Calculated properties

Calculations on the N_O defect in amorphous InGaZnO4 with a low mass density of 5.24 g cm⁻³ (at an O site originally bonded to Ga at 1.82 Å, Zn at 1.90 Å, In at 2.11 Å) with DD-PBE0 (remark: a learned potential made the glass; not checked against measurements, and a related check on crystals missed; one site in one model; includes a lasting rearrangement of the glass) yield an E_CBM - E(+1/-1) of 1.76 eV and an E(+1/-1) - E_VBM of 2.16 eV.